- cubic In2O3, point defect N(i), charge +1, spin 1, about C1 symmetry, nucleus: In with 6 O at 2.07 to 2.25 Å, 2.94 Å from the atom with the most spin: r2SCAN on HSE06 geometries (remark: the isotropic part lacks core polarization) ¹¹⁵In isotropic hyperfine constant 29.6 MHz, anisotropic ¹¹⁵In hyperfine interaction constant b (A∥ = a + 2b) 5.60 MHz